| Compound | System | Functional | Remark | Result |
|---|---|---|---|---|
| clean surface of InGaZnO4 in the amorphous phase | F atom (bonded to Mo, and to Ga of the surface) of intact adsorbed MoF6, coverage 0.86 per nm² | PBEsol ΔSCF on r2SCAN+rVV10 geometries | its lab check passed, but had no case like this; one small patch, and a learned potential made the glass; partly dissociated, with a bond stretched by over 18%; a bond of the surface opens | fluorine 1s ionisation energy referred to the adsorbate-free surface's vacuum level after calibration against a single measured line 691.22 eV |
| amorphous mixed oxide of indium, gallium and zinc in the atomic proportions 2:1:1 | In atom (bonded to 6 O at 2.05 to 2.56 Å), defect-free, quenched sample 2 | LAK on r2SCAN geometries | such values missed their lab check, which had only other elements; a learned potential made the glass | ¹¹⁵In quadrupolar coupling constant C_Q 272 MHz |
| bcc Rb | r2SCAN structure | r2SCAN + spin-orbit coupling | - | ballistic conductance per unit area across the (001) plane 0.285 ×10¹⁵ S/m²; ballistic conductance per unit area across the (110) plane 0.283 ×10¹⁵ S/m²; ballistic conductance per unit area across the (111) plane 0.284 ×10¹⁵ S/m² |
| hydroxylated (-111) surface of monoclinic ZrO2 with 4.5 bridging OH groups per nm² | C atom (in C7H12HfNO; bonded to 3 H and N; one of 2 alike) of the adsorbed product of the step O-Hf(C5H5)(NMe2)2* + H2O → O-Hf(C5H5)(NMe2)(OH)* + HNMe2 (earlier: HfCp(NMe2)3 binds at O-H and loses NMe2 as HNMe2), coverage 0.75 per nm² | r2SCAN on r2SCAN+rVV10 geometries | the product may have lower forms | ground-state Bader charge of C 0.33 e; final-state Bader charge of C, including the core-hole charge -0.78 e; change in adsorbate Bader electron population from the ground state to the core-hole state (overestimates electron transfer) 0.15 |
| BH2 adsorbed on Rh(111) | - | rev-vdW-DF2 | this method missed its lab check | formation energy w.r.t. BH3(g) + H2(g) -2.29 eV |
| a-InZnO (In:Zn = 5:1) | In atom (bonded to 6 O; 3.69 Å from the defect) at interstitial H (charge -1; as H on metal; nearest metals In at 2.0 Å, In at 2.0 Å, In at 2.7 Å, In at 3.1 Å and In at 3.2 Å) | r²SCAN | such values missed their lab check, which had only other elements; a learned potential made the glass; usually not the lowest form at this charge; includes a lasting rearrangement of the glass; the sign means little, as η is near 1 | ¹¹⁵In quadrupolar coupling constant C_Q -120 MHz; asymmetry ηQ of the quadrupole coupling tensor 0.93 |
| clean W(110) | reaction Mo(CO)6 → Mo(CO)5* + CO* at a full inhibitor layer of (dimethylamino)trimethylsilane (bound by SiMe3(NMe2) → SiC5H14N* + ½ H2; 2.0 per nm²), less one molecule per cell,, 1.48 nm² cell | r2SCAN+rVV10 | not checked against measurements; other bonds change too | reaction energy from the separated reactants to the adsorbed products -6.32 eV |
| AlH3(N(CH3)3) adsorbed on Mo(110) precovered with 5.3 Br per nm² | 1.12 nm² cell | RPBE//rev-vdW-DF2 | the same calculation in rev-vdW-DF2 missed its lab check on clean surfaces; the layer rearranges into a higher form than its reference, and a lower one may exist; it may split as it lands; an adsorbed state may be short-lived | change in E_ads with respect to the pristine surface (positive = less strongly bound) 1.07 eV |
| substitutional As at a site 4.2 Å below the Ru(0001) surface | - | BEEF-vdW on rescaled rev-vdW-DF2 geometries | the same calculation in rev-vdW-DF2 missed its lab check on pure metals | ΔE for host + AsH3(g) → host with As in place of one Ru + 3/2 H2(g) + Ru(s) 0.06 eV |
| Ga dangling bond with two As and one O back-bond near the Al2O3/cation-terminated In0.5Ga0.5As(001) interface | 0.5 Å into the In0.5Ga0.5As from interface 1, the upper cation-terminated (001) face of In0.5Ga0.5As against Al2O3, total charge 0, reaction: Ga• + H2O → Ga-OH + H | r2SCAN + transition-state theory with a kT/h prefactor | one path at one site in one model; the released atom ends up bonded, not free; the reactants have a lower arrangement; not checked against measurements | log10(kf/s⁻¹) with zero-point energy correction at 125 °C 3.5; log10(kf/s⁻¹) with zero-point energy correction at 400 °C 7.6 |
| V_O in a-Ga-Zn-O (Ga:Zn = 2:1) | 168-atom sample no. 8 | HISS | a learned potential made the glass; not checked against measurements; corrected for the glass's own relaxation | long-range migration enthalpy Em from the ground-state site, q = +2 1.76 eV |
| gas-phase reaction Hf(CH3O)3Cp + Si(OH)(NH2)3 → Hf(OSi(NH2)3)(CH3O)2Cp + CH3OH | second reactant: a molecular model of a silanol on nitride; surface modeled: silicon nitride | transition-state theory with Eckart tunneling on PBE0-D3(BJ)//ωB97X-D3(BJ) | not checked against measurements; overstated, as the saddle lies below the reactants | log10 of the bimolecular rate constant in cm³/(molecule·s) at 100 °C (high-pressure limit) -13.1; log10 of the bimolecular rate constant in cm³/(molecule·s) at 200 °C (high-pressure limit) -14.0; log10 of the bimolecular rate constant in cm³/(molecule·s) at 300 °C (high-pressure limit) -14.6; log10 of the bimolecular rate constant in cm³/(molecule·s) at 400 °C (high-pressure limit) -14.9 |
| [1-100](11-22) symmetric tilt GB (tilt axis, then GB plane) in hcp Zr | - | PBEsol + Landauer transport | the same calculation in r2SCAN missed its lab check; a lower structure may exist | specific resistance (resistance × area) 3.08 fΩ m²; average electron reflection coefficient 62.9 %; Landauer conductance divided by cross-sectional area 0.2042 ×10¹⁵ S/m² |
| AlCl3 adsorbed on silicon (100)-(2×1) with one OH and one H on every dimer, the OH groups lined up on the same side of the row | coverage 0.85 per nm², intact | rev-vdW-DF2//r2SCAN+rVV10 | not checked against measurements; counts from the monomer, though the vapour can be largely dimers | adsorption energy, defined as E(adsorbate/surface) − E(surface) − E(free adsorbate) -1.84 eV |
| Ge(100)-(2×1) slab, one OH plus one H per dimer, every OH on the same row side | etch step (*Ge)2(*GeH)Ge(OH) + HF(g) + H2O(g) → (*Ge)2(*GeH)GeF + H2O(g) + H2O(g) (HF replacing OH, with H2O as the proton's relay), at a site where one Ge atom starts bonded to O at 1.80, Ge at 2.44, Ge at 2.45, Ge at 2.51 Å, 1.28 nm² cell | transition-state theory on ωB97M-V//r2SCAN+rVV10 | r2SCAN+rVV10 missed its lab check on barriers; the products lie above the transition state | log10 of the rate constant (s⁻¹) from the adsorbed state at 25 °C 2.8; log10 of the rate constant (s⁻¹) from the adsorbed state at 250 °C 6.9; log10 of the rate constant (s⁻¹) from the adsorbed state at 600 °C 9.0 |
| gas-phase dissociation Ru(PhEt) → Ru + PhEt | PhEt: ethylbenzene | PBE0-D3(BJ)//ωB97X-D3(BJ) | not checked against measurements; an atom's spin-orbit lowering may be too small | bond dissociation energy (BDE) at 0 K 1.80 eV |